Simulation summary

At the DFT-HSE06 level, tetragonal SrRhHgGa2 (space group P4/mmm, tetragonal) shows a density of states within about 0.2 eV of the Fermi level of 0.417 states/eV per atom.
At the r2SCAN-L level, orthorhombic Nb4Mo3Ru (space group Pmmm, orthorhombic) (+2% biaxial strain in the (001) plane) shows a density of states within about 0.2 eV of the Fermi level of 0.623 states/eV per atom.
According to HSE12s, tetragonal MgAg5Al4 (space group P4/mmm, tetragonal) has a density of states within about 0.2 eV of the Fermi level of 0.202 states/eV per atom.
At the DFT-PBEsol level, trigonal Cr2Mn4Al3 (space group P-3m1, trigonal) shows a density of states within about 0.2 eV of the Fermi level of 0.610 states/eV per atom.
At the PBEsol+SOC level, B20 MnSi shows a density of states within about 0.2 eV of the Fermi level of 0.688 states/eV per atom, a largest spin moment on one atom of 1.039 μB and a largest orbital moment on one atom, in size of 0.033 μB. When it is measured, the ordered moment is 0.4 μB (B20, for Mn, approximate, low-temperature helical phase).
At the DFT-HSE06 level, tetragonal LaIr2Ga2 (space group P4/nmm, tetragonal) shows a density of states within about 0.2 eV of the Fermi level of 0.339 states/eV per atom.
According to DFT-PBEsol, orthorhombic TiWMoCo (space group Imm2, orthorhombic) (+1% uniaxial strain along [010]) has a density of states within about 0.2 eV of the Fermi level of 1.005 states/eV per atom, a mean Fermi velocity of 3.208 10⁵ m/s, a spin polarisation near the Fermi level of 7.26 %, a largest spin moment on one atom of 0.948 μB, an energy relative to the unstrained cell of 0.737 meV/atom and a uniaxial stress, positive in tension of 2.097 GPa.
At the vdW-DF2 level, tetragonal InCuFe2S4 (space group I-42m, tetragonal) (+1.5% biaxial strain in the (001) plane) shows a density of states within about 0.2 eV of the Fermi level of 0.804 states/eV per atom and a largest spin moment on one atom of 2.610 μB.
At the optPBE-vdW level, cubic VPt7 (space group Fm-3m, cubic) (at 4 GPa) shows a density of states within about 0.2 eV of the Fermi level of 1.488 states/eV per atom, a spin polarisation near the Fermi level of 27.99 % and a largest spin moment on one atom of 1.481 μB.
At the DFT-PBEsol level, Fe3N2 (space group R-3c) (spins parallel) shows a density of states within about 0.2 eV of the Fermi level of 1.007 states/eV per atom, a spin polarisation near the Fermi level of -38.45 % and a largest spin moment on one atom of 0.429 μB.
According to AM05, trigonal TaMoSi3C5 (space group P3m1, trigonal) (remark: doubtful: the average over energy may be far from the value at the Fermi level itself, and can even change the other way) has a density of states within about 0.2 eV of the Fermi level of 0.315 states/eV per atom.
According to v2-sregTM, monoclinic Cr2Ir (space group C2/m, monoclinic) has a density of states within about 0.2 eV of the Fermi level of 0.931 states/eV per atom.
At the optB88-vdW level, Mo2GaC MAX phase (space group P63/mmc, hexagonal) shows a density of states within about 0.2 eV of the Fermi level of 0.584 states/eV per atom.
According to MS1, orthorhombic Zr2IrSi2 (space group Immm, orthorhombic) (remark: doubtful: the average over energy may be far from the value at the Fermi level itself, and can even change the other way) has a density of states within about 0.2 eV of the Fermi level of 0.508 states/eV per atom.
According to WC, trigonal Cs2LiVI6 (space group P-3m1, trigonal) has a density of states within about 0.2 eV of the Fermi level of 0.697 states/eV per atom, a spin polarisation near the Fermi level of 100 % and a largest spin moment on one atom of 1.881 μB.
At the DFT (LDA) level, Zr2CuAl (space group P4/mmm) shows a density of states within about 0.2 eV of the Fermi level of 0.527 states/eV per atom and a mean Fermi velocity of 3.914 10⁵ m/s.
At the LAK level, trigonal Ti2SnS3Se3 (space group P3m1, trigonal) (remark: doubtful: differences from other cells or methods may come from unequal k-meshes, smearings or other settings) shows a density of states within about 0.2 eV of the Fermi level of 0.109 states/eV per atom.
At the DFT-PBEsol level, tetragonal CaAuAg3 (space group I4mm, tetragonal) shows a density of states within about 0.2 eV of the Fermi level of 0.387 states/eV per atom.
At the AM05 level, tetragonal Sr2RhCoSi2 (space group P-4m2, tetragonal) shows a density of states within about 0.2 eV of the Fermi level of 0.527 states/eV per atom.
At the DFT-r2SCAN level, tetragonal Mn7NiN2 (space group P4/mmm, tetragonal) (on the lattice of Mn7PdN2) (remark: doubtful: the run may have ended in a false, metastable or unconverged electronic or spin state) shows a density of states within about 0.2 eV of the Fermi level of 0.865 states/eV per atom, a spin polarisation near the Fermi level of 20.48 % and a largest spin moment on one atom of 2.845 μB.
According to MS-B86bl, tetragonal Nb7Mo (space group P4/mmm, tetragonal) (-1.5% biaxial strain in the (110) plane) has a density of states within about 0.2 eV of the Fermi level of 1.258 states/eV per atom.
At the N12 level, orthorhombic Sr2Os4GeP3 (space group Amm2, orthorhombic) (at 9 GPa) shows a density of states within about 0.2 eV of the Fermi level of 0.359 states/eV per atom.
According to DFT (LDA), orthorhombic AlW3 (space group Immm, orthorhombic) has a density of states within about 0.2 eV of the Fermi level of 0.663 states/eV per atom and a mean Fermi velocity of 4.079 10⁵ m/s.
According to optPBE-vdW, cubic ZrOsCoGa (space group F-43m, cubic) (on the lattice of ZrFeCoGa) has a density of states within about 0.2 eV of the Fermi level of 0.240 states/eV per atom, a mean Fermi velocity of 2.581 10⁵ m/s, a shear modulus (Hill average) of 100.2 GPa, a Young's modulus (Hill average) of 268.5 GPa, an elastic constant C11 of 389.4 GPa and an elastic constant C12 of 224.4 GPa.